Computed values

At the r²SCAN level, Cd_Mg in Sr4Mg3 in Cmmm, orthorhombic (1 in 12) shows a length of lattice vector a of 6.682 Å, a b lattice parameter of 11.66 Å, a lattice parameter c of 7.122 Å, a ⟨d⟩ from the doped site to its 12 NNs of 3.696 Å and a relative change in volume per atom of -0.841 %. At the r²SCAN level, Ag8Al(100) surface in I4/mmm, tetragonal (8.5 Å film) shows a surface formation energy of 1.08 J m⁻². At the GGA-PBEsol level, BeZn3Se3S in R3m shows a longitudinal sound velocity vl (polycrystalline) of 4.907 km s⁻¹, a transverse elastic wave velocity in the polycrystal of 2.663 km s⁻¹ and an elastic Debye temperature θD of 325.4 K. According to HSEsol+SOC, LaYRuCu(110) surface in F-43m, cubic (9.8 Å film) (remark: doubtful) has a density of states N(E) averaged over approximately EF ± 0.2 eV of 0.595 states/eV per atom.